{"formula": "bixbyite Dy2O3", "case": "chlorine in an interstitial position", "xc": "DFT-HSE06", "d_min(Cl–O), q = +1 [Å]": 1.81}